r2SCAN+rVV10 run on Ru(EtCp)2 adsorbed on a free monolayer of MoS2, coverage 0.72 per nm², intact finished: energy cost of deforming the surface to its adsorbed geometry = 0.00 eV, ΔE_def of the adsorbate = 0.00 eV, interaction energy of adsorbate and substrate frozen in their adsorbed geometries = -0.70 eV, E_ads,nl (nonlocal dispersion part of the adsorption energy) = -0.58 eV
r2SCAN+rVV10 run on BF3 adsorbed on bare Si0.5Ge0.5(100), with buckled dimers (p(2×2)), coverage 0.82 per nm², intact (remark: one random arrangement of the alloy; at best metastable, as a reacted form is lower in r2SCAN+rVV10) finished: energy cost of deforming the surface to its adsorbed geometry = 0.01 eV, ΔE_def of the adsorbate = 0.02 eV, interaction energy of adsorbate and substrate frozen in their adsorbed geometries = -0.35 eV, E_ads,nl (nonlocal dispersion part of the adsorption energy) = -0.14 eV, change in zero-point vibrational energy on adsorption = 0.01 eV, highest harmonic vibrational frequency of the adsorbate = 1453 cm^-1
r2SCAN+rVV10 run on CF2 adsorbed on the clean m-ZrO2(-111) surface, coverage 0.75 per nm², intact (remark: partly dissociated, with a bond stretched by over 18%; at best metastable, as a reacted form is lower in r2SCAN+rVV10; a bond of the surface opens) finished: energy cost of deforming the surface to its adsorbed geometry = 1.18 eV, ΔE_def of the adsorbate = 0.74 eV, interaction energy of adsorbate and substrate frozen in their adsorbed geometries = -4.05 eV, E_ads,nl (nonlocal dispersion part of the adsorption energy) = -0.21 eV, change in zero-point vibrational energy on adsorption = 0.09 eV, highest harmonic vibrational frequency of the adsorbate = 1158 cm^-1
r2SCAN+rVV10 run on SnCl4 adsorbed on amorphous SiO2 with 4.1 OH per nm², coverage 0.69 per nm², intact (remark: one small patch, and a learned potential made the glass; the surface is metastable, as it has a lower form) finished: energy cost of deforming the surface to its adsorbed geometry = 0.12 eV, ΔE_def of the adsorbate = 0.17 eV, interaction energy of adsorbate and substrate frozen in their adsorbed geometries = -0.99 eV, E_ads,nl (nonlocal dispersion part of the adsorption energy) = -0.42 eV, change in zero-point vibrational energy on adsorption = 0.01 eV, highest harmonic vibrational frequency of the adsorbate = 404 cm^-1
r2SCAN+rVV10 run on B2H6 on m-HfO2(-111) bearing 2.3 singly coordinated OH, 2.3 bridging OH and 2.3 molecular H2O per nm², coverage 0.76 per nm², intact finished: energy cost of deforming the surface to its adsorbed geometry = 0.03 eV, ΔE_def of the adsorbate = 0.02 eV, interaction energy of adsorbate and substrate frozen in their adsorbed geometries = -0.53 eV, E_ads,nl (nonlocal dispersion part of the adsorption energy) = -0.23 eV
r2SCAN+rVV10 run on Ru(acac)3 adsorbed on hydroxylated α-Al2O3(0001), with 15.3 bridging OH per nm², coverage 0.73 per nm², intact finished: energy cost of deforming the surface to its adsorbed geometry = 0.10 eV, ΔE_def of the adsorbate = 0.44 eV, interaction energy of adsorbate and substrate frozen in their adsorbed geometries = -1.55 eV, E_ads,nl (nonlocal dispersion part of the adsorption energy) = -0.85 eV
r2SCAN+rVV10 run on tBuCOOH adsorbed on Ru(0001), with a full layer of H in fcc hollows, coverage 0.99 per nm², intact finished: energy cost of deforming the surface to its adsorbed geometry = 0.01 eV, ΔE_def of the adsorbate = 0.01 eV, interaction energy of adsorbate and substrate frozen in their adsorbed geometries = -0.53 eV, E_ads,nl (nonlocal dispersion part of the adsorption energy) = -0.40 eV
r2SCAN+rVV10 run on CoCp2 adsorbed on Si(111), with one H on each top Si atom, coverage 0.87 per nm², intact (remark: the gap nearly closes, so it's sensitive to the cell and method) finished: energy cost of deforming the surface to its adsorbed geometry = 0.00 eV, ΔE_def of the adsorbate = 0.01 eV, interaction energy of adsorbate and substrate frozen in their adsorbed geometries = -0.41 eV, E_ads,nl (nonlocal dispersion part of the adsorption energy) = -0.33 eV
r2SCAN+rVV10 run on adsorbed ZrCl4 on rutile TiO2(110) after chlorination to 2.6 terminal plus 2.6 bridging Cl per nm², coverage 0.87 per nm², intact finished: energy cost of deforming the surface to its adsorbed geometry = 0.56 eV, ΔE_def of the adsorbate = 0.84 eV, interaction energy of adsorbate and substrate frozen in their adsorbed geometries = -2.50 eV, E_ads,nl (nonlocal dispersion part of the adsorption energy) = -0.52 eV, change in zero-point vibrational energy on adsorption = 0.02 eV, highest harmonic vibrational frequency of the adsorbate = 412 cm^-1
r2SCAN+rVV10 run on H2S adsorbed on the clean adatom–rest-atom reconstructed Ge(111)-(2×2) surface, coverage 0.60 per nm², intact (remark: at best metastable, as a reacted form is lower in r2SCAN+rVV10) finished: energy cost of deforming the surface to its adsorbed geometry = 0.00 eV, ΔE_def of the adsorbate = 0.00 eV, interaction energy of adsorbate and substrate frozen in their adsorbed geometries = -0.31 eV, E_ads,nl (nonlocal dispersion part of the adsorption energy) = -0.14 eV, change in zero-point vibrational energy on adsorption = 0.03 eV, highest harmonic vibrational frequency of the adsorbate = 2685 cm^-1
r2SCAN+rVV10 run on HNMe2 adsorbed on bare InP(110), coverage 0.68 per nm², intact finished: energy cost of deforming the surface to its adsorbed geometry = 0.13 eV, ΔE_def of the adsorbate = 0.03 eV, interaction energy of adsorbate and substrate frozen in their adsorbed geometries = -1.61 eV, E_ads,nl (nonlocal dispersion part of the adsorption energy) = -0.26 eV
r2SCAN+rVV10 run on Zn(C2H5)2/Mo(110) (clean surface), coverage 0.89 per nm², intact (remark: at best metastable, as a reacted form is lower in r2SCAN+rVV10) finished: energy cost of deforming the surface to its adsorbed geometry = 0.17 eV, ΔE_def of the adsorbate = 1.54 eV, interaction energy of adsorbate and substrate frozen in their adsorbed geometries = -3.75 eV, E_ads,nl (nonlocal dispersion part of the adsorption energy) = -0.59 eV
r2SCAN+rVV10 run on HOAc on a clean TiN(100) surface, coverage 0.86 per nm², intact finished: energy cost of deforming the surface to its adsorbed geometry = 0.14 eV, ΔE_def of the adsorbate = 0.25 eV, interaction energy of adsorbate and substrate frozen in their adsorbed geometries = -1.60 eV, E_ads,nl (nonlocal dispersion part of the adsorption energy) = -0.26 eV
r2SCAN+rVV10 run on enol tautomer of acetylacetone on pristine AlN(10-10), coverage 1.08 per nm², intact (remark: at best metastable, as a reacted form is lower in r2SCAN+rVV10) finished: energy cost of deforming the surface to its adsorbed geometry = 1.13 eV, ΔE_def of the adsorbate = 4.45 eV, interaction energy of adsorbate and substrate frozen in their adsorbed geometries = -8.91 eV, E_ads,nl (nonlocal dispersion part of the adsorption energy) = -0.51 eV
r2SCAN+rVV10 run on SiH4 adsorbed on hydroxylated β-Ga2O3(010), with 5.8 terminal OH and 5.8 bridging OH per nm², coverage 0.73 per nm², intact finished: energy cost of deforming the surface to its adsorbed geometry = 0.02 eV, ΔE_def of the adsorbate = 0.00 eV, interaction energy of adsorbate and substrate frozen in their adsorbed geometries = -0.37 eV, E_ads,nl (nonlocal dispersion part of the adsorption energy) = -0.19 eV, change in zero-point vibrational energy on adsorption = 0.05 eV, highest harmonic vibrational frequency of the adsorbate = 2268 cm^-1
r2SCAN+rVV10 run on TiBr4(ads) on clean Cu(111), coverage 1.14 per nm², intact finished: energy cost of deforming the surface to its adsorbed geometry = 0.23 eV, ΔE_def of the adsorbate = 2.82 eV, interaction energy of adsorbate and substrate frozen in their adsorbed geometries = -5.01 eV, E_ads,nl (nonlocal dispersion part of the adsorption energy) = -0.83 eV, change in zero-point vibrational energy on adsorption = -0.01 eV, highest harmonic vibrational frequency of the adsorbate = 298 cm^-1
r2SCAN+rVV10 run on atomic H/Rh(111), clean surface, coverage 1.01 per nm² finished: energy cost of deforming the surface to its adsorbed geometry = 0.03 eV, interaction energy of adsorbate and substrate frozen in their adsorbed geometries = -2.98 eV, E_ads,nl (nonlocal dispersion part of the adsorption energy) = -0.04 eV, change in zero-point vibrational energy on adsorption = 0.16 eV, highest harmonic vibrational frequency of the adsorbate = 1102 cm^-1
r2SCAN+rVV10 run on tBuCOOH adsorbed on bare monoclinic WO3(001), coverage 0.92 per nm², intact finished: energy cost of deforming the surface to its adsorbed geometry = 0.38 eV, ΔE_def of the adsorbate = 0.16 eV, interaction energy of adsorbate and substrate frozen in their adsorbed geometries = -2.11 eV, E_ads,nl (nonlocal dispersion part of the adsorption energy) = -0.47 eV
r2SCAN+rVV10 run on adsorption system of BCl3 on hydroxylated In2O3(111) (bixbyite), 3.4 bridging OH nm^-2, coverage 0.56 per nm², intact finished: energy cost of deforming the surface to its adsorbed geometry = 0.78 eV, ΔE_def of the adsorbate = 2.18 eV, interaction energy of adsorbate and substrate frozen in their adsorbed geometries = -5.45 eV, E_ads,nl (nonlocal dispersion part of the adsorption energy) = -0.39 eV, change in zero-point vibrational energy on adsorption = 0.03 eV, highest harmonic vibrational frequency of the adsorbate = 1021 cm^-1
r2SCAN+rVV10 run on Ta(NMe2)5 adsorbed on bare bixbyite Y2O3(111), coverage 0.52 per nm², intact finished: energy cost of deforming the surface to its adsorbed geometry = 1.11 eV, ΔE_def of the adsorbate = 3.11 eV, interaction energy of adsorbate and substrate frozen in their adsorbed geometries = -6.54 eV, E_ads,nl (nonlocal dispersion part of the adsorption energy) = -1.07 eV
r2SCAN+rVV10 run on acetylacetone (enol) adsorbed on amorphous Si3N4 with 4.3 NH2 and 4.3 NH per nm², coverage 0.86 per nm², intact (remark: one small patch, and a learned potential made the glass; the surface is metastable, as it has a lower form) finished: energy cost of deforming the surface to its adsorbed geometry = 0.05 eV, ΔE_def of the adsorbate = 0.01 eV, interaction energy of adsorbate and substrate frozen in their adsorbed geometries = -0.76 eV, E_ads,nl (nonlocal dispersion part of the adsorption energy) = -0.37 eV
r2SCAN+rVV10 run on SiH4 adsorbed on amorphous Ta2O5 with 4.7 OH per nm², coverage 0.79 per nm², intact (remark: one small patch, and a learned potential made the glass; the surface is metastable, as it has a lower form) finished: energy cost of deforming the surface to its adsorbed geometry = 0.02 eV, ΔE_def of the adsorbate = 0.01 eV, interaction energy of adsorbate and substrate frozen in their adsorbed geometries = -0.41 eV, E_ads,nl (nonlocal dispersion part of the adsorption energy) = -0.22 eV, change in zero-point vibrational energy on adsorption = 0.05 eV, highest harmonic vibrational frequency of the adsorbate = 2266 cm^-1
r2SCAN+rVV10 run on RuCp2 adsorbed on hydroxylated wurtzite ZnO(0001), with 5.6 bridging OH per nm², coverage 0.92 per nm², intact (remark: the slab has an unscreened polarization field) finished: energy cost of deforming the surface to its adsorbed geometry = 0.04 eV, ΔE_def of the adsorbate = 0.00 eV, interaction energy of adsorbate and substrate frozen in their adsorbed geometries = -0.81 eV, E_ads,nl (nonlocal dispersion part of the adsorption energy) = -0.51 eV
r2SCAN+rVV10 run on iPrOH adsorbed on bare RuAl(110), coverage 1.00 per nm², intact finished: energy cost of deforming the surface to its adsorbed geometry = 0.04 eV, ΔE_def of the adsorbate = 0.03 eV, interaction energy of adsorbate and substrate frozen in their adsorbed geometries = -1.08 eV, E_ads,nl (nonlocal dispersion part of the adsorption energy) = -0.32 eV